| crystal | case | method | remark | infrared band strength per cell for out-of-plane polarisation [km/mol] |
|---|---|---|---|---|
| α-cristobalite SiO2(101) with 4.9 single silanols per nm² | band of the bend of OH bonded to Si (mixed with the Si-O stretch of OH bonded to Si; motion of the slab's own bonds; the 2nd highest in wavenumber of 3 such; one mode per cell) at the reacting site after the step Ta-O-H* + HfCl4 → Ta-O-HfCl3* + HCl (earlier: TaCl5 binds at O-H and loses Cl as HCl, then H2O replaces the grafted group's Cl with OH, releasing HCl (four times)), 1.6 nm² cell | rev-vdW-DF2 | not checked against measurements; the product may have lower forms | 1.0 |